AuAg2 (I4/mmm) by MVS => near-Fermi-level density of states (DOS, window half-width ≈ 0.4 eV) 0.272 states/eV per atom
TaFe4In (F-43m), neutral N at an interstitial site (N_i), 24-atom host supercell by rMS-RPBEl => near-Fermi-level density of states (DOS, window half-width ≈ 0.4 eV) 0.644 states/eV per atom, spin polarisation near the Fermi level -14.05 %, net magnetic moment of the simulation cell (spin only) 25.54 μ_B, largest local magnetic moment (spin contribution) 2.049 μ_B
ordered Pt3Al0.75Ga0.25 (P-42m) by BEEF-vdW => near-Fermi-level density of states (DOS, window half-width ≈ 0.4 eV) 0.528 states/eV per atom
TiPtAl (P6_3/mmc) by revTPSS => near-Fermi-level density of states (DOS, window half-width ≈ 0.4 eV) 0.745 states/eV per atom
AuAg (P-6m2), substitutional Cd on the Au site (Cd_Au), doped with 5.56% cadmium by r2SCAN => near-Fermi-level density of states (DOS, window half-width ≈ 0.4 eV) 0.290 states/eV per atom
Fe5Co (P4/mmm), neutral Fe-on-Co antisite, 24-atom cell by WC => near-Fermi-level density of states (DOS, window half-width ≈ 0.4 eV) 0.882 states/eV per atom, spin polarisation near the Fermi level 21.27 %, net magnetic moment of the simulation cell (spin only) 52.05 μ_B, largest local magnetic moment (spin contribution) 2.464 μ_B
La2Zn3Ge (Pmm2), Cd substituting for Zn (next to 2 Ge and 1 Zn), 1 in 12 by r2SCAN+D3(BJ)-ATM+SOC => near-Fermi-level density of states (DOS, window half-width ≈ 0.4 eV) 0.758 states/eV per atom
MnFeSi2 (Fm-3m), substitutional Cu on the Mn site (Cu_Mn), 1 out of 8 by r2SCAN => near-Fermi-level density of states (DOS, window half-width ≈ 0.4 eV) 0.555 states/eV per atom
ZrPtSe2Te2 (P-3m1), neutral H at an interstitial site (H_i), 24-atom host supercell by optB88-vdW => near-Fermi-level density of states (DOS, window half-width ≈ 0.4 eV) 0.238 states/eV per atom
W3ReSe7Te (Pm) by v2-sregTM => near-Fermi-level density of states (DOS, window half-width ≈ 0.4 eV) 0.219 states/eV per atom
GeSb3Se6 (P1), substitutional Cl on the Se site (Cl_Se) (next to 1 Ge and 1 Sb), 1 out of 18 by rVV10 (remark: doubtful: the cells may differ in a second way, such as a distortion that only some of them made, so their differences needn't come from the stated change) => near-Fermi-level density of states (DOS, window half-width ≈ 0.4 eV) 0.443 states/eV per atom
Zr3InC (Pm-3m) by LDA => near-Fermi-level density of states (DOS, window half-width ≈ 0.4 eV) 0.525 states/eV per atom, arithmetic mean of the Voigt and Reuss shear moduli 83.38 GPa, E_Hill 211.2 GPa, c11 295.5 GPa, c12 78.28 GPa, c44 69.79 GPa
Mg5Ni (P-62m), Ca substituting for Mg (next to 10 Mg and 2 Ni), 1 in 30 by HSE06 => near-Fermi-level density of states (DOS, window half-width ≈ 0.4 eV) 0.340 states/eV per atom
Ti3SnN (Cmcm), substitutional Fe on the Ti site (Fe_Ti) (15-fold site), 1 out of 18 by HISS (remark: doubtful: the cells may be in different spin or electronic states, so their differences needn't come from the stated change) => near-Fermi-level density of states (DOS, window half-width ≈ 0.4 eV) 0.270 states/eV per atom
Rh3Se8 (R-3), Ni substituting for Rh, 1 in 9 by PBEsol => near-Fermi-level density of states (DOS, window half-width ≈ 0.4 eV) 0.326 states/eV per atom, spin polarisation near the Fermi level -0.47 %, net magnetic moment of the simulation cell (spin only) 0.354 μ_B, largest local magnetic moment (spin contribution) 0.183 μ_B
CaCu4In (F-43m) by TM => near-Fermi-level density of states (DOS, window half-width ≈ 0.4 eV) 0.434 states/eV per atom
AgBF5 (P4/n), substitutional O on the F site (O_F) (2-fold site), doped with 10% oxygen by PBEsol => near-Fermi-level density of states (DOS, window half-width ≈ 0.4 eV) 0.267 states/eV per atom
Ti4TaW13 (Cm), middle pair by PBEsol => near-Fermi-level density of states (DOS, window half-width ≈ 0.4 eV) 0.766 states/eV per atom
θ-CuGa2 by v2-sregTM => near-Fermi-level density of states (DOS, window half-width ≈ 0.4 eV) 0.261 states/eV per atom
NbVMn2 (P4/mmm) by LDA => near-Fermi-level density of states (DOS, window half-width ≈ 0.4 eV) 0.605 states/eV per atom
Cu7Ge (Fm-3m), Bi substituting for Ge, 1 in 4 by BLYP (remark: doubtful) => near-Fermi-level density of states (DOS, window half-width ≈ 0.4 eV) 0.314 states/eV per atom
Ti5P3 (P6_3/mcm), neutral native P interstitial (P_i), 32-atom host supercell by HSE06 => near-Fermi-level density of states (DOS, window half-width ≈ 0.4 eV) 0.506 states/eV per atom
Y2V2O7 (Fd-3m) by mBEEF => near-Fermi-level density of states (DOS, window half-width ≈ 0.4 eV) 0.214 states/eV per atom, spin polarisation near the Fermi level 99.99 %, largest local magnetic moment (spin contribution) 1.071 μ_B
In7N6As (P1), neutral In vacancy (V_In) (site 5 of 7), 28-atom host supercell by r2SCAN-L => near-Fermi-level density of states (DOS, window half-width ≈ 0.4 eV) 0.259 states/eV per atom
Ta3ReS6Se2 (Cm) by r2SCAN+D3(BJ) => near-Fermi-level density of states (DOS, window half-width ≈ 0.4 eV) 0.339 states/eV per atom
Mg2Rh5CoB2 (P4/mbm), neutral B on the Rh site (B_Rh) (14-fold site), 40-atom host supercell by AM05 => near-Fermi-level density of states (DOS, window half-width ≈ 0.4 eV) 0.587 states/eV per atom, spin polarisation near the Fermi level -32.89 %, net magnetic moment of the simulation cell (spin only) 9.116 μ_B, largest local magnetic moment (spin contribution) 1.964 μ_B
TiNb5Ge2 (Amm2) by BEEF-vdW => near-Fermi-level density of states (DOS, window half-width ≈ 0.4 eV) 0.777 states/eV per atom
Ni3ZnN (Pm-3m), substitutional B on the N site (B_N), 1 out of 8 by MS-PBEl => near-Fermi-level density of states (DOS, window half-width ≈ 0.4 eV) 0.681 states/eV per atom
Ca2Cu3ZnGe4 (P-4m2), neutral Ge vacancy (V_Ge) (site 3 of 3), 30-atom host supercell by BEEF-vdW => near-Fermi-level density of states (DOS, window half-width ≈ 0.4 eV) 0.395 states/eV per atom
Mo2Ga2C (P6_3/mmc), substitutional Zn on the Mo site (Zn_Mo), 1 out of 16 by r2SCAN => near-Fermi-level density of states (DOS, window half-width ≈ 0.4 eV) 0.358 states/eV per atom
SnTiNb2S8 (C2) by HSE06+D3(BJ) => near-Fermi-level density of states (DOS, window half-width ≈ 0.4 eV) 0.314 states/eV per atom
Zn3Ga3Al (R-3) by r2SCAN+SOC => near-Fermi-level density of states (DOS, window half-width ≈ 0.4 eV) 0.268 states/eV per atom